First-principles data

HSEsol predicts that PbMg2SSe2 [P-3m1] (on the lattice of PbCd2SSe2) has a theoretical band-gap energy of 1.77 eV.

PET-OMAD-S (machine-learned potential) predicts that rock salt lutetium monosulfide [Fm-3m, no. 225] has a K0 of 117 GPa.